Computed values

- tungsten at the coincidence-lattice interface of ruthenium (0001) with the titanium-terminated (111) face of TiN, solute coverage 1 atom per 1.01 nm², 16:13 coincidence cell, 13.9° rotation, TiN strained 0.3% and 0.3%: RPBE (remark: the same calculation in r2SCAN missed its lab check; an idealized interface, with no sites tried inside the TiN; the conductor would break within itself first) Rice-Wang change in the work of separation per solute atom (negative if embrittling) (solute on the TiN fracture surface) 2.97 eV
- S substituting for Co at the coincidence interface of Si-terminated CoSi2(111) with bcc Ta(110), one solute atom per 1.22 nm², matched at 5:8 surface cells, rotated by 24.7°, Ta strained by 0.5% and -1.5%: r2SCAN (remark: this method missed its lab check; an idealized interface, with no sites tried inside the Ta; the conductor would break within itself first) Rice-Wang change in the work of separation per solute atom (negative if embrittling) (solute on the Ta fracture surface) -3.95 eV, change in the work of separation per area (solute on the Ta fracture surface) -0.52 J/m²
- Au at the coincidence interface of Cu(111) with bcc Ta(110), one solute atom per 0.78 nm², matched at 14:10 surface cells, rotated by 10.2°, Ta strained by 3.1% and -2.7%: RPBE (remark: the same calculation in r2SCAN missed its lab check; an idealized interface, with no sites tried inside the Ta; the conductor would break within itself first) Rice-Wang change in the work of separation per solute atom (negative if embrittling) (solute on the Ta fracture surface) -0.83 eV
- substitutional Cu on the Co sublattice at the Σ5 (310)/[001] STGB in fluorite CoSi₂, 1 solute atom per 0.89 nm²: r2SCAN (remark: not checked against measurements; the host has moments that may be an artifact; the fracture surfaces are metastable) Rice-Wang change in the work of separation per solute atom (negative if embrittling) (solute at its most stable site on either fracture surface) -0.51 eV, change in the work of separation per area (solute at its most stable site on either fracture surface) -0.09 J/m², free-surface segregation energy from a substitutional site in bulk CoSi2 (negative if bound) (solute at its most stable site on either fracture surface) -1.28 eV
- Pd at the Cu/TiN coincidence phase boundary with (111) planes facing each other and Ti-terminated TiN, solute coverage 1 atom per 0.66 nm², 4:3 coincidence cell, 30° rotation, TiN strained -2.4% and -2.4%: RPBE (remark: the same calculation in r2SCAN missed its lab check; an idealized interface, with no sites tried inside the TiN; the conductor would break within itself first) Rice-Wang change in the work of separation per solute atom (negative if embrittling) (solute on the TiN fracture surface) -0.25 eV
- interstitial O at the Σ11 (113)[1-10] symmetric tilt grain boundary in L12 Al3Sc, 1 solute atom per 1.11 nm²: r2SCAN (remark: not checked against measurements) Rice-Wang change in the work of separation per solute atom (negative if embrittling) (solute at its most stable site on either fracture surface) -0.36 eV, change in the work of separation per area (solute at its most stable site on either fracture surface) -0.05 J/m², free-surface segregation energy from an interstitial site in bulk Al3Sc (negative if bound) (solute at its most stable site on either fracture surface) -1.49 eV
- Ti in hcp Ru at the symmetric tilt grain boundary with boundary plane (11-21) and rotation axis [1-100], 1 solute atom per 0.84 nm²: PBEsol (remark: only its sign in r2SCAN was checked against measurements) Rice-Wang change in the work of separation per solute atom (negative if embrittling) (solute at its most stable site on either fracture surface) -0.59 eV
- sulfur at the coincidence interface joining Ru(0001) to β-Si₃N₄(0001), solute coverage 1 atom per 1.58 nm², 25:3 coincidence cell, 30° rotation, Si₃N₄ strained 2.6% and 2.6%: RPBE (remark: the same calculation in r2SCAN missed its lab check; an idealized interface, with no sites tried inside the Si3N4) Rice-Wang change in the work of separation per solute atom (negative if embrittling) (solute on the Ru fracture surface) -2.10 eV
- Zr solute at the Σ5(310)[001] STGB in bcc Mo, 1 solute atom per 0.78 nm²: PBEsol (remark: only its sign in r2SCAN was checked against measurements) Rice-Wang change in the work of separation per solute atom (negative if embrittling) (solute at its most stable site on either fracture surface) -0.84 eV
- H solute atom in the Σ7 (321)/[-111] symmetric tilt GB in face-centred cubic Rh, 1 solute atom per 0.81 nm²: RPBE (remark: only its sign in r2SCAN was checked against measurements) Rice-Wang change in the work of separation per solute atom (negative if embrittling) (solute left where the cleavage finds it) -0.49 eV
- Cu segregated to the coincidence interface between Ru(0001) and Ta-terminated TaN(0001) in the WC structure, solute coverage 1 atom per 1.01 nm², 16:13 coincidence cell, 13.9° rotation, TaN strained 2.2% and 2.2%: PBEsol (remark: the same calculation in r2SCAN missed its lab check; an idealized interface, with no sites tried inside the TaN; the conductor would break within itself first) Rice-Wang change in the work of separation per solute atom (negative if embrittling) (solute on the TaN fracture surface) -0.36 eV
- substitutional Al on Si sites at the (113) twin boundary of C54-TiSi₂, A = 0.72 nm² per solute, unit cell set with c > b > a: RPBE (remark: not checked against measurements; the fracture surfaces are metastable) Rice-Wang change in the work of separation per solute atom (negative if embrittling) (solute at its most stable site on either fracture surface) 0.12 eV
- Co replacing Cu at the (101)[010] STGB in θ-CuAl₂, 1 solute atom per 0.92 nm²: PBEsol (remark: not checked against measurements; a lower structure of the clean boundary exists) Rice-Wang change in the work of separation per solute atom (negative if embrittling) (solute at its most stable site on either fracture surface) 0.20 eV
- Ag substituting for Si at the (112)[1-10] symmetric tilt grain boundary in C11b MoSi2, one solute atom per 0.82 nm²: r2SCAN (remark: not checked against measurements; a lower, rearranged form isn't counted) Rice-Wang change in the work of separation per solute atom (negative if embrittling) (solute at its most stable site on either fracture surface) -0.99 eV, change in the work of separation per area (solute at its most stable site on either fracture surface) -0.19 J/m², free-surface segregation energy from a substitutional site in bulk MoSi2 (negative if bound) (solute at its most stable site on either fracture surface) -1.90 eV
- Si solute atom at the [1-10]-axis Σ3 symmetric tilt CSL boundary on the (111) plane of bcc W, 1 solute atom per 0.70 nm²: r2SCAN (remark: only its sign was checked against measurements) Rice-Wang change in the work of separation per solute atom (negative if embrittling) (solute at its most stable site on either fracture surface) -0.51 eV, change in the work of separation per area (solute at its most stable site on either fracture surface) -0.12 J/m²
- NiAl(110)/3C-SiC(111) CSL heterointerface (Si-terminated SiC) with interstitial F, solute coverage 1 atom per 1.16 nm², 10:14 coincidence cell, 10.9° rotation, SiC strained 1.4% and -0.6%: RPBE (remark: the same calculation in r2SCAN missed its lab check; an idealized interface, with no sites tried inside the SiC) Rice-Wang change in the work of separation per solute atom (negative if embrittling) (solute on the NiAl fracture surface) -1.28 eV